{"formula": "MnFeAl12 intermetallic", "sg": "Amm2", "xc": "r2SCAN meta-GGA", "cell volume per atom [Å³/atom]": 14.9}